Computed values

Crystal & Space group & System & Method & Remark & Electron affinity [eV] \\
\hline
GeSSe & P3m1 & sheet, 1L & LAK & doubtful & 5.31 \\
Ga2S3 & Imm2 & (110) surface, 13.7 Å film & HSE06 & - & 3.61 \\